DFT results

GaAl2P2As [Cm, #8], neutral missing P atom (v_{P}) (next to 2 Al and 2 Ga), 36-atom cell, from the pure elements; PBEsol+D3 (remark: doubtful: it includes the strain energy of another functional's geometry); formation energy E_f: 3.7 eV
PdAg4Sn [C2/m], (110) surface, 7.6 Å film; HSE06; calculated band-gap energy: 0.0 eV
Zr4C2SiSn [P-6m2, #187], neutral missing C atom (v_{C}), 32-atom cell; vdW-DF3-opt2; DOS within ~0.4 eV of EF: 0.461 states/eV per atom
ScPt7 [Fm-3m, #225], Au at the Pt position (Au_{Pt}) (next to 10 Pt and 2 Sc), 1 in 28; PBEsol; DOS within ~0.4 eV of EF: 0.923 states/eV per atom
(001)-oriented CsHg2GaSe4 surface [I222, #23], 13.7 Å film; MS0; calculated direct band gap: 2.043 eV
Mg6CrNiO8 [P4/mmm, #123], neutral missing O atom (v_{O}) (next to 2 Cr and 4 Mg), 32-atom cell; r²SCAN+rVV10; DOS within ~0.4 eV of EF: 0.093 states/eV per atom; spin polarization around the Fermi energy: -34.54 %; total spin magnetic moment of the cell: 10.71 Bohr magnetons; maximum atom-resolved spin moment: 3.136 Bohr magnetons
(001)-oriented ordered Si0.5Sn0.5 surface [P4_322, #95], 5.9 Å film, hydrogen-capped; HSE06; nucleus-to-nucleus film thickness excluding hydrogen atoms: 4.581 Å; shortest distance between non-H atoms: 2.339 Å
(101)-oriented BaPbCl4 surface [P4/mmm, #123], 8.2 Å film; PBEsol; IP: 6.8 eV
WTiMo2Te8 [P-6m2, #187]; r²SCAN+rVV10; DOS within ~0.4 eV of EF: 0.239 states/eV per atom
(110)-oriented Cs2SiH6 surface [Fm-3m, #225], 5.9 Å film; HSE06; IP: 4.8 eV
In7P6As [C2, #5]; r2SCAN; a-axis length: 13.27 Å; b: 5.935 Å; c: 9.384 Å
Fe5Co4Ni [P4/m, #83], neutral Ni-on-Co antisite defect (Ni_{Co}), 30-atom cell, from the pure elements; r2SCAN (remark: doubtful: it includes the strain energy of another functional's geometry); formation energy E_f: 0.6 eV
(10-10)-oriented Sc6RhAs2 surface [P-62m, #189], 19.0 Å film; optB86b-vdW; DOS within ~0.2 eV of EF: 1.236 states/eV per atom
Mg2Mo3O8 [P6_3mc, #186]; SOGGA11 (remark: doubtful: it includes the strain energy of another functional's geometry); ΔEf: -1.9 eV/atom
LaNi2GeSb [P4/nmm]; PBEsol; DOS within ~0.4 eV of EF: 0.531 states/eV per atom
Y7Ni2Te2 [Imm2, #44]; HSE06; ΔEf: -0.8 eV/atom
CdP2 [Pna21], Ni substituting for Cd, 1 in 8; r2SCAN; ΔE_sub: 1.0 eV
Sr3Mg2 [P4/mbm, #127], Zr at the Sr position (Zr_{Sr}) (4-fold site), 1 in 18; HSE06; DOS within ~0.4 eV of EF: 0.888 states/eV per atom
Sc2InN3 [Pmmm, #47], neutral native N interstitial (N_{i}), 24-atom cell, from the pure elements; SOGGA11; formation energy E_f: 4.2 eV
Fe7Pt [Im-3m, #229], neutral missing Fe atom (v_{Fe}) (next to 6 Fe and 2 Pt), 32-atom cell; GAM; DOS within ~0.4 eV of EF: 0.738 states/eV per atom; spin polarization around the Fermi energy: -64.78 %; total spin magnetic moment of the cell: 77.94 Bohr magnetons; maximum atom-resolved spin moment: 2.901 Bohr magnetons
RuPt [R-3m, #166], neutral missing Pt atom (v_{Pt}), 32-atom cell; OFR2; DOS within ~0.4 eV of EF: 1.285 states/eV per atom
InGaAsSb [P-4m2, #115], Sn at the As position (Sn_{As}) (next to 4 Ga), 1 in 8; HSE06 (remark: doubtful: it includes the strain energy of another functional's geometry); ΔE_sub: 1.2 eV
Ti2Nb2CN3 [P4mm]; PBEsol+DMFT; maximum PM-phase persistent d-shell moment: 0.120 Bohr magnetons; maximum equal-time d-shell moment: 1.636 Bohr magnetons; quasiparticle mass renormalization: 1.145
(110)-oriented CrCo2Ge Heusler alloy surface, 8.0 Å film; HSE06 (remark: doubtful); work function: 4.4 eV
HfZrBi [I4mm], (110) surface, 5.3 Å film; PBEsol; surface energy: 1.1 J/m^2
Ti3InN [R-3m, #166], S at the N position (S_{N}), 1 in 7; r²SCAN+rVV10 (remark: doubtful: the cells may be in different spin or electronic states, so their differences needn't come from the stated change); ΔE_sub: 1.4 eV
InGa3AlP3As2 [C222, #21]; PET-OMAD-S (machine-learned potential); polycrystalline P-wave velocity: 5.160 km s⁻¹; transverse elastic wave velocity in the polycrystal: 2.868 km s⁻¹; Debye temperature from elastic constants: 338.4 K
RuI3 [P6_3/mcm, #193], neutral O interstitial (O_{i}), 24-atom cell, I-rich; r²SCAN+D3(BJ) (remark: doubtful: the cells may differ in a second way, such as a distortion that only some of them made, so their differences needn't come from the stated change); formation energy E_f: -0.6 eV
Nb [Im-3m], As substituting for Nb, 12.5% As; LDA (VWN); DOS within ~0.4 eV of EF: 0.712 states/eV per atom
Cs2LiCoC6N6 [Fm-3m, #225], neutral missing C atom (v_{C}), 32-atom cell; LDA+U; total spin magnetic moment of the cell: 2 Bohr magnetons; maximum atom-resolved spin moment: 1.181 Bohr magnetons
Cu5ZnO8 [F-43m], neutral Zn-on-Cu antisite (6-fold site), 28-atom cell; PBEsol (remark: doubtful); DOS within ~0.4 eV of EF: 0.647 states/eV per atom; spin polarization around the Fermi energy: 3.99 %; total spin magnetic moment of the cell: 2.344 Bohr magnetons; maximum atom-resolved spin moment: 0.704 Bohr magnetons
LaO2 [Amm2]; TM; calculated band-gap energy: 2.4 eV